Simulation summary

We ran DFT (r2SCAN) on RbNa$_{2}$BO$_{3}$ (space group Pmmn) and found that its formation energy is -2.14 eV per atom.
When Ra$_{2}$ScO$_{3}$F (space group I4mm) (temp. 300 K) is calculated with DFT (r2SCAN), the 50% quantile of the κ$_{L}$-weighted phonon frequency distribution is 41 1/cm and the 90% quantile of the κ$_{L}$-weighted phonon frequency distribution is 302 1/cm.
When indium antimonate (InSbO$_{4}$) (space group P2$_{1}$/c) (temp. 600 K) is calculated with DFT (r2SCAN), the third- to second-order force ratio F$_{3}$/F$_{2}$ in percent at classical thermal displacements is 19, the percentage share of four-phonon interactions in the scattering of heat-conducting phonons is 9 and the tunnelling contribution as a percentage of thermal conductivity is 5.
When Li2(BF4)F (space group I41/amd) is calculated with DFT (r2SCAN), the rms displacement of Li along c at 298 K is 0.137 Å, the rms displacement of Li perpendicular to c at 298 K is 0.126 Å, the rms displacement of B along c at 298 K is 0.099 Å, the rms displacement of B perpendicular to c at 298 K is 0.105 Å, the rms displacement of F along c at 298 K is 0.156 Å and the rms displacement of F perpendicular to c at 298 K is 0.142 Å.
When Cu2GaAlSe2S2 (space group C2) is calculated with DFT (r2SCAN) (remark: signs depend on the cell's orientation), the piezoelectric strain coefficient d$_{34}$ is -1.2 pC/N and the piezoelectric strain coefficient d$_{36}$ is 0.9 pC/N.
We ran r2SCAN+rVV10 on AuF (space group Pnma) (at 300 K) and found that its κ$_{ph}$ is 9.7 W m⁻¹ K⁻¹, its phonon thermal conductivity of the isotopically pure crystal is 9.7 W m⁻¹ K⁻¹, its lattice thermal conductivity including grain-boundary scattering (100 nm grains) is 7.4 W m⁻¹ K⁻¹, its phononic thermal diffusivity is 3.8 mm²/s, its volumetric heat capacity at constant volume is 2.56 MJ/(m³ K) and its anharmonic phonon linewidth as a percentage of phonon frequency (weighted by heat capacity) is 1.7.
We ran DFT (r2SCAN) on ordered CuInSe$_{1.5}$S$_{0.5}$ (space group C2) (temp. 300 K) and found that its κ$_{lat}$ (a axis) is 6.2 W m⁻¹ K⁻¹, its κ$_{L}$ along b is 5.7 W m⁻¹ K⁻¹ and its κ$_{ph}$ ∥ c is 5.8 W m⁻¹ K⁻¹.
We ran r2SCAN+rVV10 on CsIn7S9 (space group Pmmn) (at 300 K) and found that its κ-weighted median phonon group velocity for transport along the least conductive direction is 0.93 km/s and its median lifetime of heat-carrying phonons along the direction of lowest thermal conductivity is 13 ps.
When electrons in SrCaMo2O8 (space group I-4m2) is calculated with HSE06+SOC, the Seebeck coefficient at 600 K and a carrier concentration of 1e+18 cm⁻³ is -607 uV/K, the Seebeck coefficient at 600 K and a carrier concentration of 1e+19 cm⁻³ is -409 uV/K, the Seebeck coefficient at 600 K and a carrier concentration of 1e+20 cm⁻³ is -218 uV/K and the Seebeck coefficient at 600 K and a carrier concentration of 1e+21 cm⁻³ is -71 uV/K.
We ran r2SCAN+U on CaLaBiFeO$_{6}$ (space group Pc) and found that its Bi a-axis RMS displacement at 298 K is 0.068 Å, its root-mean-square displacement of bismuth atoms along b at 298 K is 0.066 Å, its rms displacement of Bi along c at 298 K is 0.069 Å, its Fe a-axis RMS displacement at 298 K is 0.068 Å, its root-mean-square displacement of iron atoms along b at 298 K is 0.068 Å and its rms displacement of Fe along c at 298 K is 0.067 Å.
When alpha-Hg$_{3}$S$_{2}$Cl$_{2}$ (space group I2$_{1}$3) is calculated with r2SCAN+rVV10, the average on-site force constant of Hg is 110 N/m, the average on-site force constant of S is 145 N/m and the average on-site force constant of Cl is 36 N/m.
When lithium hexafluorohafnate (Li$_{2}$HfF$_{6}$) (space group P-31m) is calculated with DFT (r2SCAN), the electronic contribution to the dielectric constant is 2.23, the ε$_{ion}$ is 6.29, the refractive index (RI) is 1.49, the birefringence δ is 0.007, the R (below E$_{g}$) is 0.039 and the electronic dipole polarizability is 6.78 Å³ per formula unit.
When mobile holes (h⁺) in Na$_{2}$[B(OH)$_{4}$]Cl (space group P4/nmm) is calculated with r2SCAN+SOC (remark: The holes are so heavy that they may hop rather than move in bands, which the calculation assumes), the Seebeck coefficient at 600 K and a carrier concentration of 1e+18 cm⁻³ is 789 uV/K, the Seebeck coefficient at 600 K and a carrier concentration of 1e+19 cm⁻³ is 590 uV/K, the Seebeck coefficient at 600 K and a carrier concentration of 1e+20 cm⁻³ is 392 uV/K and the Seebeck coefficient at 600 K and a carrier concentration of 1e+21 cm⁻³ is 193 uV/K.
When SrCuMgF$_{6}$ (space group P-31c) is calculated with DFT (r2SCAN) (remark: without LO-TO splitting), the ω$_{max}$(Γ) is 526 1/cm.
When Ba$_{3}$MgGe$_{2}$ (space group Ibam) is calculated with r2SCAN+SOC (remark: The undoped crystal's own electrons and holes change the coefficient by 10 μV/K or more up to 10¹⁹ per cm³ at 600 K and up to 10²⁰ at 900 K, and the second set's often at heavier doping and lower temperature too. Those values, of which some even have their sign reversed, hang on the gap, and on giving electrons and holes the same relaxation time. r2SCAN usually makes a gap too narrow. HSE06 gives these bands a gap of 0.46 eV), the Seebeck coefficient at zero doping and T = 300 K is -174 uV/K, the Seebeck coefficient at zero doping and T = 600 K is -111 uV/K and the Seebeck coefficient at zero doping and T = 900 K is -94 uV/K.
We ran r2SCAN+U on CuMgCoO4 (space group Imma) (at 300 K) and found that its median MFP of heat-carrying phonons is 180 nm, its median velocity of the phonons responsible for heat conduction is 4.2 km/s and its median τ of heat-carrying phonons is 37 ps.